Calculated properties

## Tl2CrZr2S6 [C2/m]
r2SCAN shifted to the HSE06 gap results
long-wavelength refractive index: 3.17
optical dielectric constant: 10.1
index of refraction at 589 nm: 2.56
birefringence in the long-wavelength limit: 0.672
birefringence (λ = 589 nm): 0.524
direct absorption onset at α = 1 μm⁻¹: 0.94 eV

## Ba2TiGe2O8 [No. 100]
r2SCAN shifted to the HSE06 gap results
long-wavelength refractive index: 1.80
optical dielectric constant: 3.22
index of refraction at 589 nm: 1.82
birefringence in the long-wavelength limit: 0.071
birefringence (λ = 589 nm): 0.074
Abbe number: 43

## Ca3SiO [No. 74]
r2SCAN shifted to the HSE06 gap results
long-wavelength refractive index: 3.55
optical dielectric constant: 12.6
index of refraction at 589 nm: 3.29
birefringence in the long-wavelength limit: 0.015
birefringence (λ = 589 nm): 0.034
direct absorption onset at α = 1 μm⁻¹: 0.60 eV

## Na6OTe2 [No. 164]
r2SCAN shifted to the HSE06 gap results
long-wavelength refractive index: 2.10
optical dielectric constant: 4.43
index of refraction at 589 nm: 2.28
birefringence in the long-wavelength limit: 0.038
birefringence (λ = 589 nm): 0.020
direct absorption onset at α = 1 μm⁻¹: 2.44 eV

## CsHfON [No. 29]
r2SCAN shifted to the HSE06 gap results
long-wavelength refractive index: 1.97
optical dielectric constant: 3.89
index of refraction at 589 nm: 2.02
birefringence in the long-wavelength limit: 0.027
birefringence (λ = 589 nm): 0.031
Abbe number: 28

## Ag2InAsS4 [P1]
r2SCAN shifted to the HSE06 gap results
long-wavelength refractive index: 2.97
optical dielectric constant: 8.81
index of refraction at 589 nm: 3.33
birefringence in the long-wavelength limit: 0.156
birefringence (λ = 589 nm): 0.389
direct absorption onset at α = 1 μm⁻¹: 1.65 eV

## C8H10CuN6S2 [P-1]
r2SCAN+rVV10 shifted to the HSE06 gap results
long-wavelength refractive index: 1.80
optical dielectric constant: 3.26
index of refraction at 589 nm: 1.85
birefringence in the long-wavelength limit: 0.285
birefringence (λ = 589 nm): 0.321
Abbe number: 23

## KAgCr2O7 [Pnma]
r2SCAN shifted to the HSE06 gap results
long-wavelength refractive index: 2.26
optical dielectric constant: 5.13
index of refraction at 589 nm: 2.62
birefringence in the long-wavelength limit: 0.497
birefringence (λ = 589 nm): 1.068
direct absorption onset at α = 1 μm⁻¹: 2.50 eV

## Mg3Al2Se6 [No. 146]
r2SCAN+rVV10 shifted to the HSE06 gap results
long-wavelength refractive index: 2.19
optical dielectric constant: 4.79
index of refraction at 589 nm: 2.28
birefringence in the long-wavelength limit: 0.013
birefringence (λ = 589 nm): 0.015
Abbe number: 17

## Cu2HfTe2S [No. 12]
r2SCAN shifted to the HSE06 gap results
long-wavelength refractive index: 3.48
optical dielectric constant: 12.1
index of refraction at 589 nm: 3.32
birefringence in the long-wavelength limit: 0.842
birefringence (λ = 589 nm): 0.821
direct absorption onset at α = 1 μm⁻¹: 0.75 eV

## CsAlGeO4 [No. 44]
r2SCAN shifted to the HSE06 gap results
long-wavelength refractive index: 1.61
optical dielectric constant: 2.60
index of refraction at 589 nm: 1.63
birefringence in the long-wavelength limit: 0.008
birefringence (λ = 589 nm): 0.009
Abbe number: 59

## Bi3ScCr2O12 [No. 15]
r2SCAN shifted to the HSE06 gap results
long-wavelength refractive index: 2.36
optical dielectric constant: 5.57
index of refraction at 589 nm: 2.52
birefringence in the long-wavelength limit: 0.091
birefringence (λ = 589 nm): 0.127
Abbe number: 9.5